Computed values

Q: What does r2SCAN give for the Ge_{Al}–La_{Al} pair in alpha-Al2O3 (R-3c, no. 167) (charge +1)?
A: The avg. Bader charge (3 O sites, 1.6 Å from defect center) is -1.52 e, the avg. Bader charge (3 O sites, 2.8 Å from defect center) is -1.58 e, the avg. Bader charge (3 O sites, 3.0 Å from defect center) is -1.55 e, the avg. Bader charge (2 Al sites, 3.0 Å from defect center) is 2.52 e and the avg. Bader charge (3 O sites, 4.2 Å from defect center) is -1.67 e.

Task: estimate the RPBE on r²SCAN geometries result for Si_{i} diffusion in NW2 (I41/amd, no. 141) (remark: not checked against measurements; the host's order may not be its lowest; a lower, disordered structure isn't counted).
Answer: migration energy in the (001) plane 1.80 eV, activation energy for migration in three dimensions 2.45 eV and dissolution energy of Si at the rate-limiting saddle point (reference: bulk silicon) 5.74 eV

Task: estimate the r²SCAN on HSE06 geometries result for the Ba_{Hf}–Ta_{Hf} pair in monoclinic HfO2 (charge -2, spin 1/2, about C1 symmetry, nucleus: Ta with 7 O at 1.94 to 2.35 Å, part of the defect and with the most spin).
Answer: spin-up minus spin-down electron count in the atom's Voronoi cell 0.630 electrons

Q: What does CCSD(T)//ωB97X-D3(BJ) give for the gas-phase formation of BBrI2 and HBr from BBr2I and HI by protonolysis (remark: the same calculation in ωB97M-V missed its lab check on activation energies; its basis overbinds saddles with such heavy atoms, so the barrier is probably too low)?
A: The activation enthalpy at 298 K relative to the separated reactants on the singlet surface is 85.9 kJ/mol.

Task: estimate the RPBE on rescaled r²SCAN geometries result for He bound to the Ir vacancy in IrSi (Pnma, no. 62) (remark: not checked against measurements).
Answer: log10 of the vacancy concentration per host atom required to trap 50% of the He at 100 °C -25.8, log10 of the vacancy concentration per host atom required to trap 50% of the He at 400 °C -14.6 and log10 of the vacancy concentration per host atom required to trap 50% of the He at 800 °C -9.5

Task: estimate the HSE06 result for Sc_{Hf} in HfO4Si (I41/amd, no. 141) (charge 0, spin 1/2, about C1 symmetry, nucleus: O with 1 Si at 1.67 Å, 1 Hf at 2.16 Å and 1 Sc at 2.71 Å, with the most spin) (remark: a lower, rearranged state exists).
Answer: smallest-magnitude principal value of the ¹⁷O hyperfine tensor 55.2 MHz, intermediate-magnitude principal value of the ¹⁷O hyperfine tensor 56.1 MHz, ¹⁷O HFC principal value Aii (greatest in magnitude) -260 MHz and core spin-polarisation contribution to A_iso(¹⁷O) 88.5 MHz

Q: What does r2SCAN give for an O atom (bonded to 2 In and 1 Ga; 3.16 Å from the defect) at an O vacancy holding one H (charge +1; as H on metal; the missing O was bonded to 3 In and 1 Ga; nearest metals In at 2.1 Å, In at 2.3 Å, In at 2.3 Å, Ga at 2.4 Å and Ga at 3.7 Å) in amorphous In-Ga-Zn oxide (In:Ga:Zn = 3:2:1) (remark: such values missed their lab check; a learned potential made the glass)?
A: The ¹⁷O C_Q is 5.03 MHz and the quadrupolar asymmetry parameter ηQ is 0.63.

Q: What does r2SCAN give for an O atom (bonded to 1 In and 2 Ga; 2.96 Å from the defect) at an O vacancy holding two H (charge 0; as two H on metals; the missing O was bonded to 2 In and 2 Ga; nearest metals Ga at 2.2 Å, In at 2.3 Å, In at 2.4 Å, Ga at 2.5 Å and In at 3.4 Å) in amorphous In-Ga-Zn-O (In:Ga:Zn = 2:3:1) (remark: not checked against measurements; a learned potential made the glass; with the core hole its sign may differ)?
A: The initial-state O 1s binding energy relative to the average for oxygen in the defect-free film is 0.41 eV and the initial-state ΔBE(O 1s) vs. the same atom without the defect is 0.22 eV.